ωB97M-V//ωB97X-D3(BJ) gives the gas-phase dissociation Al(tBu)2⁺ → Al(tBu) + tBu⁺ (remark: not checked against measurements) a dissociation energy at 0 K of 2.11 eV.
r2SCAN+rVV10 predicts that one H2 molecule on free-standing monolayer 1H-MoS2 with two S vacancies, one in each face and as close as they can be (remark: r2SCAN+rVV10 missed its lab check on the few such cases measured; one such state, which may not be the lowest) has an energy relative to the free gas (dissociated and chemisorbed) of -0.73 eV.
r2SCAN+rVV10 on rescaled rev-vdW-DF2 geometries predicts that Al in place of one Ti atom 0.2 Å below the TiN(100) surface (remark: the same calculation in rev-vdW-DF2 missed its lab check on pure metals) has a substitution energy (Al taken from solid Al, Ti returned to solid Ti) of 1.66 eV and a segregation energy (from the like site 4.2 Å deep, negative if this site is favored) of 0.03 eV.
B2GP-PLYP-D3(BJ)//ωB97X-D3(BJ) predicts that gaseous RhI(CO)3 (name: tricarbonyliodorhodium) (remark: not checked against measurements) has a vertical ionization energy of 8.67 eV, an adiabatic ionization energy of 8.91 eV and an adiabatic electron affinity of 1.86 eV.